DFT results

With PBEsol, we obtain for BaNiCu2(11-20) surface in R-3m (4.2 Å thick layer) a vacuum work function of 3.54 eV.
Calculations on a (10-10) film of Hf2Ni4ZnIn (roughly 7 Å in thickness, outermost Ni sites occupied by Pt) with r2SCAN yield a vacuum work function of 4.50 eV.
Calculations on MoPt2-type WPt2(010) surface (7.9 Å thick layer) with r2SCAN yield a vacuum work function of 5.16 eV.
With HSE12s, we obtain for LaZn5Ga2(010) surface in Immm (14.1 Å thick layer) a vacuum work function of 4.08 eV.
Calculations on TiNb5Mo6(001) surface in Immm (20.3 Å thick layer) with HSE06 yield a vacuum work function of 4.65 eV.
Calculations on ScMoC2(11-20) surface in P6_3/mmc (6.2 Å thick layer) with PBEsol yield a vacuum work function of 3.72 eV.
Calculations on Y2ZnAl(110) surface in P4/mmm (7.5 Å thick layer) with WC yield a vacuum work function of 3.08 eV.
With r2SCAN, we obtain for the (110) surface of NbPtSi in Pnma (6.6 Å film) a vacuum work function of 4.41 eV.
Calculations on the (110) surface of RuFeIr4 in Pmmm (6.5 Å film) with TASK (remark: doubtful) yield a vacuum work function of 4.89 eV.
With BEEF-vdW, we obtain for the (010) surface of Y2Al in Pnma (5.1 Å film) a vacuum work function of 3.24 eV.
Calculations on Mg4La2IrRh(010) surface in Amm2 (6.2 Å thick layer) with HSE12s yield a vacuum work function of 3.26 eV.
Calculations on Pt2CuIn4(10-11) surface in R-3m (11.0 Å thick layer) with PBEsol yield a vacuum work function of 4.05 eV.